First-principles data

formula; space group; case; method; result
Ta2V4O9; P-3c1; (10-12) surface; RPBE; energy of hydrogen adsorption with the revised Perdew–Burke–Ernzerhof (RPBE) functional -0.89 eV
ZrSc3N4; Pm-3m; (100) surface plane, slab: large; RPBE; energy of hydrogen adsorption with the revised Perdew–Burke–Ernzerhof (RPBE) functional 0.24 eV
Ir3Si; Cmcm; (131) surface plane; RPBE; "energy of hydrogen adsorption with the revised Perdew–Burke–Ernzerhof (RPBE) functional -0.79 eV; RPBE adsorption energy of OH -0.53 eV; RPBE ΔΔE_ads (H − OH) -0.26 eV"
Cu6As; P63/m; (10-10) surface; RPBE; "energy of hydrogen adsorption with the revised Perdew–Burke–Ernzerhof (RPBE) functional -0.12 eV; RPBE adsorption energy of CH3 0.98 eV; RPBE ΔΔE_ads (H − CH3) -1.09 eV"
SnCd2Ni3; P6/mmm; (0001) surface plane; RPBE; energy of hydrogen adsorption with the revised Perdew–Burke–Ernzerhof (RPBE) functional -0.64 eV
Ba21OSe6S8F12; P-31m; (2-1-14) surface plane; RPBE; energy of hydrogen adsorption with the revised Perdew–Burke–Ernzerhof (RPBE) functional 0.33 eV
SnGa2Ir2; Pcca; (012) surface plane, slab: large; RPBE; energy of hydrogen adsorption with the revised Perdew–Burke–Ernzerhof (RPBE) functional -0.16 eV
Co5FeGe2; P4/mmm; (112) surface plane; RPBE; "energy of hydrogen adsorption with the revised Perdew–Burke–Ernzerhof (RPBE) functional -0.54 eV; RPBE adsorption energy of OH -0.15 eV; RPBE ΔΔE_ads (H − OH) -0.39 eV"
WTi7C8; P4_332; (100) surface plane; RPBE; energy of hydrogen adsorption with the revised Perdew–Burke–Ernzerhof (RPBE) functional -0.22 eV
GaZnCuCo; F-43m; (110) surface plane, slab: large; RPBE; "energy of hydrogen adsorption with the revised Perdew–Burke–Ernzerhof (RPBE) functional -0.26 eV; energy of sulfur adsorption with the revised Perdew–Burke–Ernzerhof (RPBE) functional -1.22 eV; ΔE_H* − ΔE_S* (RPBE) 0.96 eV"
Mo2NbO8; C2/m; (001) surface plane; RPBE; "energy of hydrogen adsorption with the revised Perdew–Burke–Ernzerhof (RPBE) functional 0.32 eV; energy of sulfur adsorption with the revised Perdew–Burke–Ernzerhof (RPBE) functional 0.32 eV; ΔE_H* − ΔE_S* (RPBE) -0.01 eV"
Bi4Pb3Pd3; Cmcm; (010) surface plane, slab: large; RPBE; "energy of hydrogen adsorption with the revised Perdew–Burke–Ernzerhof (RPBE) functional 0.18 eV; RPBE adsorption energy of CO -0.82 eV; RPBE ΔΔE_ads (H − CO) 1.00 eV"
Hg3Os4Zr3Hf3; R3m; (0001) surface plane; RPBE; energy of hydrogen adsorption with the revised Perdew–Burke–Ernzerhof (RPBE) functional -0.65 eV
AlMoGe; Fdd2; slab: large; RPBE; "energy of hydrogen adsorption with the revised Perdew–Burke–Ernzerhof (RPBE) functional -0.55 eV; energy of nitrogen adsorption with the revised Perdew–Burke–Ernzerhof (RPBE) functional -1.02 eV; ΔE_H* − ΔE_N* (RPBE) 0.47 eV"
CuZrH; P4/nmm; (001) surface plane; RPBE; "energy of hydrogen adsorption with the revised Perdew–Burke–Ernzerhof (RPBE) functional -0.74 eV; energy of nitrogen adsorption with the revised Perdew–Burke–Ernzerhof (RPBE) functional -2.80 eV; ΔE_H* − ΔE_N* (RPBE) 2.05 eV"
HgAuPd6; C2/m; (112) surface plane; RPBE; "energy of hydrogen adsorption with the revised Perdew–Burke–Ernzerhof (RPBE) functional -0.48 eV; RPBE adsorption energy of OH 0.86 eV; RPBE ΔΔE_ads (H − OH) -1.33 eV"
Bi3NiY2La2S; R3m; (01-18) surface plane; RPBE; energy of hydrogen adsorption with the revised Perdew–Burke–Ernzerhof (RPBE) functional -0.11 eV
NbMnFe2Sn8; P422; (110) surface; RPBE; energy of hydrogen adsorption with the revised Perdew–Burke–Ernzerhof (RPBE) functional -0.37 eV
MoO2; Pnma; (011) surface plane; RPBE; energy of hydrogen adsorption with the revised Perdew–Burke–Ernzerhof (RPBE) functional -0.29 eV
Cu12Ga3Al; Im-3m; (111) surface, slab: large; RPBE; "energy of hydrogen adsorption with the revised Perdew–Burke–Ernzerhof (RPBE) functional -0.05 eV; RPBE adsorption energy of CH3 1.03 eV; RPBE ΔΔE_ads (H − CH3) -1.08 eV"
RhIrP; Pnma; (210) surface; RPBE; "energy of hydrogen adsorption with the revised Perdew–Burke–Ernzerhof (RPBE) functional -0.44 eV; energy of sulfur adsorption with the revised Perdew–Burke–Ernzerhof (RPBE) functional -1.70 eV; ΔE_H* − ΔE_S* (RPBE) 1.26 eV"
RhPdAuIn2; Amm2; (001) surface; RPBE; energy of hydrogen adsorption with the revised Perdew–Burke–Ernzerhof (RPBE) functional -0.15 eV
Er4BiSb3; Pm-3m; (100) surface, slab: large; RPBE; "energy of hydrogen adsorption with the revised Perdew–Burke–Ernzerhof (RPBE) functional 0.82 eV; RPBE adsorption energy of CO -0.50 eV; RPBE ΔΔE_ads (H − CO) 1.32 eV"
Sn3Cu2Ni; Cmmm; (021) surface plane; RPBE; "energy of hydrogen adsorption with the revised Perdew–Burke–Ernzerhof (RPBE) functional 0.35 eV; energy of sulfur adsorption with the revised Perdew–Burke–Ernzerhof (RPBE) functional -0.46 eV; ΔE_H* − ΔE_S* (RPBE) 0.81 eV"